{"compound": "JBW-type SiO₂", "system": "neutral silicon-site vacancy (V_Si) (site 2 of 2), 36-atom cell", "method": "DD-RSH-CAM", "calculated E_LUMO − E_HOMO [eV]": 8.760, "net magnetic moment of the simulation cell (spin only) [μB]": 4, "maximum atom-resolved spin moment [μB]": 0.782}